DFT results

Formula, System, Theory, Remark, "Segregation energy at the most stable site, relative to the most stable site in bulk Cu (negative = bound) [eV]"
O at the Σ19 (331)[1-10] symmetric tilt grain boundary in fcc Cu, solute coverage 0.9 atoms/nm², RPBE, the same calculation in r2SCAN missed its lab check, -0.89